Simulation summary

rev-vdW-DF2//r2SCAN+rVV10 predicts that the etch step (*Ge)3Ge(OH) + H2O(g) + NH3(g) → (*Ge)2Ge(OH)2 + *GeH + NH3(g) (H2O breaking the Ge-Ge back bond, with NH3 as the proton's relay) on (111) surface of germanium with every outermost atom terminated by a single hydrogen atom (1.25 nm² cell) (remark: r2SCAN+rVV10 missed its lab check on barriers) has an Ea (from the adsorbed state) of 2.40 eV, an ETS (relative to separated reactants) of 1.53 eV and a reverse activation energy relative to the adsorbed products of 0.99 eV.

RPBE//r2SCAN+rVV10 gives the reaction Si2H6(g) → SiH3* + SiH3* (dissociative adsorption; SiH3 goes to the Ga atom and SiH3 to the As atom) at two bonded surface atoms (bare Ga and bare As) on bare GaAs(111)A(2×2) slab (1.66 nm² cell) (remark: r2SCAN+rVV10 missed its lab check on barriers) an Ea from the adsorbed state of 1.83 eV, a TS energy vs. separated reactants of 2.10 eV, an Ea,rev of 1.53 eV and an overall energy barrier (largest rise from any state to a later one) of 2.10 eV.